Formula & Symmetry & System & Theory & Remark & Result \\
\hline
monoclinic Si2GeSn & P2/m & +1.5% (010) biaxial strain & PET-OMat-S (machine-learned potential) & - & strain energy E_s 4.464 meV per atom; average in-plane stress (σ_xx + σ_yy)/2 (tensile > 0) 1.873 GPa \\
8H-silicon carbide & - & (11-20)-plane biaxial strain: -2.4%, cell clamped out of plane & CHGNet 0.3.0 (machine-learned potential) & - & strain energy E_s 18.19 meV per atom; average in-plane stress (σ_xx + σ_yy)/2 (tensile > 0) -11.89 GPa \\
monoclinic IrRhSi2 & P2_1/m & -0.5% (010) biaxial strain & r2SCAN & - & strain energy E_s 0.593 meV per atom; average in-plane stress (σ_xx + σ_yy)/2 (tensile > 0) -1.590 GPa \\
monoclinic Ag5Au2 & C2/m & +1% (100) biaxial strain & EAM (force field) & - & strain energy E_s 1.203 meV per atom; average in-plane stress (σ_xx + σ_yy)/2 (tensile > 0) 1.117 GPa \\
triclinic Ba4SnGe3O12 & P1 & (001)-plane biaxial strain: +2%, cell clamped out of plane & PBEsol & doubtful: two programs disagree under PBEsol & strain energy E_s 4.929 meV per atom \\
monoclinic Fe9Ge & C2/m & under uniaxial strain of +1.6% in the [001] direction & MACE-MPA-0 (machine-learned potential) & - & strain energy E_s 2.968 meV per atom; stress along the uniaxial loading direction (positive for tension) 4.890 GPa \\
tetragonal Mg4ZrAg5 & P4/mmm & (110)-plane biaxial strain: +1%, cell clamped out of plane & SevenNet-0 (machine-learned potential) & - & strain energy E_s 1.670 meV per atom; average in-plane stress (σ_xx + σ_yy)/2 (tensile > 0) 1.374 GPa \\
Sc3InN4 & Pm-3m & +1% biaxial strain in the (001) plane & LAK & - & strain energy E_s 2.660 meV per atom; average in-plane stress (σ_xx + σ_yy)/2 (tensile > 0) 3.699 GPa \\